First-principles data

BaAlGaTe4 in P-42m, No. 111 / HISS / volume 35.4 Å³ per atom